Calculated properties

Q: What does HSE06 give for chlorine interstitial close to the amorphous HfO2/amorphous InGaZn4O7 interface (3.2 Å into the amorphous InGaZn4O7 from interface 2, bonded to 3 Hf + 1 In + 1 Zn at charge +3, bonded to 2 Zn at charge -1) (remark: one site in one model; the glass itself may hold the carrier; includes a wider rearrangement of the stack; involves a charge at which the stack's own anions bond to each other; not converged with the cell's size; its depth differs with its charge; this method missed its lab check; includes rebonding)?
A: The charge transition level above the a-InGaZn4O7 VBM for +2 → +1, at the fixed geometry of the initial charge state is 2.83 eV, the ionic relaxation energy in charge state +1 after a vertical transition from charge state +2 is 1.99 eV and the mass-weighted displacement ΔQ between charge states +2 and +1 is 33.1 amu^½ Å.